Calculated properties

Formula; Case; Theory; Remark; Result
hydroxylated m-ZrO₂(1̄11) at a bridging OH coverage of 4.5 nm⁻²; "O atom (in C2H7NOZr; bonded to H and Zr) of the adsorbed product of the step (O)2Zr(NMe2)2* + H2O → (O)2Zr(NMe2)(OH)* + HNMe2 (earlier: Zr(NMe2)4 binds at O-H and loses NMe2 as HNMe2, then the grafted group loses NMe2 as HNMe2 to another O-H), adsorption density 0.75 nm⁻²"; HSE06 ΔSCF on r2SCAN+rVV10 geometries; "not checked against measurements; the product may have lower forms"; ΔBE(O 1s) vs. gas-phase H₂O (reference O bonded to 2 H) -3.85 eV
the gas-phase dissociative electron attachment e⁻ + tBuCHO → (CH3)2CCHO + CH3⁻; parent molecule: 2,2-dimethylpropanal; ωB97M-V//ωB97X-D3(BJ); not checked against measurements; thermodynamic threshold energy at 0 K 3.08 eV
conversion of adsorbed Al(CH₃)₂ and adsorbed CoCl₂ into adsorbed Al(CH₃)₂Cl and adsorbed CoCl on Al/Co-terminated CoAl(110); -; harmonic transition-state theory on RPBE//rev-vdW-DF2; "the program warned about an electronic state; the saddle has no imaginary mode on a rigid slab; close to its periodic image, so may depend on the cell's size; a lower path, on which other bonds change too, may exist; the barrier may be too low, as DFT didn't follow the whole path"; log10 of the reverse reaction rate per site in s⁻¹ at unit coverages and 300 °C 2.7
gaseous InCl(AsH3)⁺; doublet, cation of: (arsine)chloroindium; ωB97X-D3(BJ); -; "In–Cl distance 2.290 Å; In–As distance 2.734 Å; As–In–Cl interatomic angle 103 degrees"
gaseous SiH2(OtBu)⁻; singlet, anion of: (tert-butoxo)dihydridosilicon; ωB97X-D3(BJ); -; "charge on the Si atom from Hirshfeld population analysis (HPA) -0.25 e; Hirshfeld charge on each terminal H atom bonded to the central Si -0.16 e; t-butoxide ligand charge (Hirshfeld) -0.42 e"
(101) surface of α-cristobalite SiO₂ with a single-silanol density of 4.9 nm⁻²; etch step (*O)3SiF + HCl(g) + H2O(g) → (*O)2SiClF + *OH + H2O(g) (HCl breaking the Si-O back bond, with H2O as the proton's relay), 1.63 nm² supercell; HSE06-D3(BJ)//r2SCAN+rVV10; not checked against measurements; "E_coads (both molecules before reaction, negative when bound) -0.86 eV; reaction energy from separated reactants to separated products 0.82 eV; net energy change from separated reactants to separated products at the best site located 0.12 eV; E(adsorbed products) − E(separated reactants) 0.27 eV"
third transition state in the aqueous cleavage of the Si-O bond of Si(OSiH3)3-OH (a cluster model of SiO2) by HF with H3PO4; "3 further explicit waters, etchant at 1 mol/L, its parts already together, associative path; at this point: 2 H transfers"; ωB97M-V/SMD//B3LYP-D4; -; "Si(central)–O(leaving) Wiberg index 0.66; intrinsic atomic orbital (IAO) charge on the Si center 1.90 e; charge of the departing O atom in the intrinsic atomic orbital basis -0.84 e"
β-phase Si₃N₄(0001) with 6.0 NH₂ and 6.0 NH per nm² and 5.3 HCl per nm² adsorbed on it; surface unit cell of 1.50 nm²; r2SCAN+rVV10; -; "Q_Bader (mean, before modification) of surface Si that ends up bonded to 1 added Cl 3.22 e; final-state mean Bader charge of surface silicon bonded to 1 added Cl 3.18 e; average initial length of the Si–N back bonds left unbroken by the modification, for surface Si atoms that bond to 1 added Cl 1.723 Å; mean interatomic distance along intact Si–N back bonds in the modified surface, for surface Si binding 1 added Cl 1.705 Å"
rutile (TiO₂); P on the Ti site (PTi), chemical potentials referenced to the elemental phases; rev-vdW-DF2 with HSE06 band edges; not checked against measurements; "defect formation energy E^f for a mid-gap Fermi level 3.69 eV; most stable charge state with the Fermi level at midgap 1 e"
SiI4 adsorbed on bare Co(0001); coverage 1.19 per nm², reacted: split into Si (on Co) and 4 × I (on Co), 4 I-Si bonds opened; r2SCAN+rVV10; -; "shortest bond from adsorbate I to surface Co 2.60 Å; shortest bond from adsorbate Si to surface Co 2.25 Å"
amorphous In-Zn mixed oxide with a molar In-to-Zn ratio of 1:1; "O atom (bonded to 2 In and 2 Zn; 2.99 Å from the defect) at interstitial H (charge -1; as a hydroxyl; nearest metals Zn at 2.0 Å, In at 2.4 Å, In at 2.7 Å, In at 2.7 Å and In at 3.0 Å)"; r2SCAN meta-GGA; "such values missed their lab check; a learned potential made the glass; metals trap two of the electrons, and in HSE06 such forms are almost never as stable as charge +1"; "oxygen-17 quadrupolar coupling C_Q -2.02 MHz; EFG tensor asymmetry 0.33"
Si(111) with every top Si atom bearing a single H; etch step (*Si)3SiH + Br2(g) → (*Si)2SiHBr + *SiBr (Br2 breaking the Si-Si back bond), surface unit cell of 1.15 nm²; rev-vdW-DF2//r2SCAN+rVV10; "not checked against measurements; a ligand bridges two atoms, which the equation doesn't show; other bonds change too"; reaction energy ΔEr from the isolated reactants to the product 0.21 eV
polar o-Hf₀.₅Zr₀.₅O₂ co-doped on the cation sublattice with Gd (12.5%) and Nb (12.5%); zero external stress, random alloy modelled by one Hf₁₂Zr₁₂Gd₄Nb₄O₆₄ SQS; HSE06 hybrid DFT; -; "mean static dielectric constant at fixed strain 27.8; static dielectric tensor component ε11 at fixed strain, with 1 along the long axis a 21.7; clamped static relative permittivity along b 29.5; polar-axis (c) static dielectric constant, strain-clamped 32.3"
nitrogen adatom layer on the CoSi(100) surface exposing both cobalt and silicon; 1.17 nm² surface supercell; rev-vdW-DF2; "not checked against measurements; the surface itself rearranges; at best metastable in rev-vdW-DF2; lies above a mixture of thinner and denser layers in rev-vdW-DF2; may be far too high, as forms that rebuild the surface were set aside"; "average formation energy per adsorbate at a coverage of 10.2 nm⁻², relative to gas-phase N₂ 0.11 eV; average formation energy per adsorbate at a coverage of 11.9 nm⁻², relative to gas-phase N₂ 0.11 eV"
amorphous In-Ga mixed oxide with a molar In-to-Ga ratio of 1:1; O atom (bonded to 1 In and 2 Ga at 1.88 to 2.14 Å), defect-free, melt-quenched sample 2; r2SCAN meta-GGA; "such values missed their lab check; a learned potential made the glass"; "oxygen-17 quadrupolar coupling C_Q 4.65 MHz; EFG tensor asymmetry 0.42"
MoO₂Br₂ on Si-terminated tetragonal MoSi₂(112); -; optB88-vdW//rev-vdW-DF2; "the same calculation in rev-vdW-DF2 missed its lab check on binding energies; some starts fell apart, so it may be short-lived"; "free energy of adsorption with harmonic vibrational contributions at 200 °C and 10 Pa -1.66 eV; free energy of adsorption with harmonic vibrational contributions at 300 °C and 10 Pa -1.38 eV; free energy of adsorption with harmonic vibrational contributions at 400 °C and 10 Pa -1.09 eV"